hexagonal NbNiIr in P6₃/mmc
functional: DFT-r2SCAN
electrons per atom (filled shells, Nb 4d): 4.3
band centre from the Fermi level (filled shells, Nb 4d): -3.83 eV
electrons per atom (filled shells, Ni 3d): 8.8
band centre from the Fermi level (filled shells, Ni 3d): -2.84 eV
electrons per atom (filled shells, Ir 5d): 7.9
band centre from the Fermi level (filled shells, Ir 5d): -3.92 eV

triclinic C₁₂H₁₁BrO₄S in P1̄
functional: r²SCAN+rVV10
electrons per atom (filled shells, C 2p): 2.7
band centre from the valence band top (filled shells, C 2p): -5.25 eV
electrons per atom (filled shells, H 1s): 0.7
band centre from the valence band top (filled shells, H 1s): -5.72 eV
electrons per atom (filled shells, O 2p): 4.4
band centre from the valence band top (filled shells, O 2p): -4.23 eV

tetragonal CoGaAlO₄ in P4₁22
functional: r²SCAN+U
electrons per atom (filled shells, Al 3p): 0.7
band centre from the valence band top (filled shells, Al 3p): -4.58 eV
electrons per atom (filled shells, O 2p): 5.1
band centre from the valence band top (filled shells, O 2p): -3.57 eV

C7H9FN2O2 in P-1
functional: r²SCAN+rVV10
electrons per atom (filled shells, C 2p): 2.6
band centre from the valence band top (filled shells, C 2p): -5.25 eV
electrons per atom (filled shells, H 1s): 0.7
band centre from the valence band top (filled shells, H 1s): -5.24 eV
electrons per atom (filled shells, O 2p): 4.4
band centre from the valence band top (filled shells, O 2p): -3.86 eV

monoclinic Ni₃IrSb₈ in P2/m
functional: DFT-r2SCAN
electrons per atom (filled shells, Sb 5p): 3.3
band centre from the Fermi level (filled shells, Sb 5p): -3.38 eV

hexagonal Ti₆GeSi₂ in P6̄2m
functional: DFT-r2SCAN
electrons per atom (filled shells, Ti 3d): 3.0
band centre from the Fermi level (filled shells, Ti 3d): -1.40 eV
electrons per atom (filled shells, Ge 4s): 1.3
band centre from the Fermi level (filled shells, Ge 4s): -9.24 eV
electrons per atom (filled shells, Ge 4p): 3.3
band centre from the Fermi level (filled shells, Ge 4p): -3.05 eV

orthorhombic Cd₃Zn₂TeSe₄ in Imm2
functional: r²SCAN+rVV10
electrons per atom (filled shells, Cd 4d): 10
band centre from the valence band top (filled shells, Cd 4d): -8.45 eV
electrons per atom (filled shells, Zn 3d): 10
band centre from the valence band top (filled shells, Zn 3d): -6.88 eV
electrons per atom (filled shells, Te 5s): 1.9
band centre from the valence band top (filled shells, Te 5s): -10.90 eV

TlPbPS4 in Pnma
functional: r²SCAN+rVV10
electrons per atom (filled shells, P 3p): 2.8
electrons per atom (filled shells, S 3p): 4.6
band centre from the valence band top (filled shells, S 3p): -2.17 eV